Computed values

PBEsol gives LaAuCuGa2 [#129] (+0.5% biaxial strain in the (001) plane) a density of states within about 0.2 eV of the Fermi energy of 0.590 states/eV per atom and an average of the two in-plane principal stresses (tension taken as positive) of 0.621 GPa.